Computed values

| Compound | Space group | Functional | Result |
|---|---|---|---|
| Ba2SrMoO6 | C2/m, no. 12 | r2SCAN shifted to the HSE06 gap | RI (long-wavelength limit) 2.12; ε∞ 4.47; optical constant n at 589 nm 2.19; Δn (long-wavelength limit) 0.017; birefringence (λ = 589 nm) 0.020; V-number 19 |
| LaAu3Ga2 | C2/m | DFT-r2SCAN | width of the energy range where the principal components of Re ε differ in sign 0.00 eV; mean interband ε″ (800–2500 nm) 44 |
| Li2Ca2Si5O13 | P-1, no. 2 | DFT-r2SCAN | electron effective mass for density of states calculations 0.53 m_0; Nc at 300 K 9.8e+18 per cm³; gap to the next-higher conduction band 1.10 eV; mh* 30 m_0; density-of-states mass md* for holes 14 m_0; 300 K effective density of valence-band states NV 1.3e+21 per cm³ |
| TiNi4Rh | F-43m, no. 216 | DFT-r2SCAN | average spin moment per Ti atom including induced moments 0.41 μB; average spin moment per Ni atom including induced moments 0.46 μB; average spin moment per Rh atom including induced moments 0.48 μB |
| HfZrCuGe4 | Cmcm, no. 63 | DFT-r2SCAN | Hf 5d electron count per atom (filled states) 3.2; occupied Hf 5d band center relative to the Fermi level -2.99 eV; Zr 4d electron count per atom (filled states) 3.2; occupied Zr 4d band center relative to the Fermi level -2.31 eV; Cu 3d electron count per atom (filled states) 9.7; occupied Cu 3d band center relative to the Fermi level -3.35 eV |
| ordered IrGe0.5Si0.5 | P21/c, no. 14 | DFT-r2SCAN | bulk modulus B 208 GPa |
| Na2BeS2 | Ibam, no. 72 | DFT-HSE06 | theoretical smallest valence-to-conduction band separation at the same k-point 4.81 eV; theoretical E_gap with SO coupling 4.64 eV |
| Y2Cu3AgGa4 | P-4m2 | DFT-r2SCAN | Y 4d PDOS at EF (states/eV/Y atom) 0.82; Cu 3d PDOS at EF (states/eV/Cu atom) 0.13; Ag 4d PDOS at EF (states/eV/Ag atom) 0.091; Ga 4s PDOS at EF (states/eV/Ga atom) 0.045; Ga 4p PDOS at EF (states/eV/Ga atom) 0.44 |